bare Ta(110), surface Ta atom (bonded to H and 10 Ta, and to C of the adsorbate; 0.1 Å above the adsorbate-free surface's top heavy atom; one of 4 alike) beside reacted Pt(MeCp)Me3 (split into C8H13Pt (on Ta) and CH3 (on Ta)), coverage 0.81 per nm²; r2SCAN on r2SCAN+rVV10 geometries (remark: other products may be lower); ground-state Bader charge of Ta: 0.16 e; Bader charge on core-ionised Ta, counting the hole's positive charge: -0.57 e; difference between the highest and lowest initial-state Ta 4f7/2 shifts of like atoms: 0.09 eV
zinc blende ZnO co-doped with 16.7% Li and 16.7% Ga on the cation sites, stress-free, one quasi-random Zn32Li8Ga8O48 cell; HSE06 on r2SCAN+rVV10 geometries (remark: not checked against measurements); valence band offset relative to the wurtzite phase (anion-aligned): -0.42 eV; conduction band edge position relative to the wurtzite conduction band edge, aligned at the anions: 0.01 eV
wurtzite GaN (P63mc), Sc on Ga's site next to a vacancy of Ga, charge -1, spin 1, about Cs symmetry, nucleus: Ga with 4 N at 1.88 to 1.97 Å, 3.85 Å from the atom with the most spin; r2SCAN on HSE06 geometries (remark: the isotropic part lacks core polarization; in a test radical the isotropic part was over 25% off the all-electron value); Fermi contact term for ⁶⁹Ga: -8.11 MHz; ⁶⁹Ga anisotropic hyperfine parameter b (A∥ = a + 2b): 0.20 MHz
post-reaction complex for the gas-phase ligand metathesis WOCl4 + In(CH3)3 → WO(CH3)Cl3 + In(CH3)2Cl, singlet; ωB97M-V//ωB97X-D3(BJ) (remark: not checked against measurements); ΔH(298 K) relative to separated reactants: -141.6 kJ/mol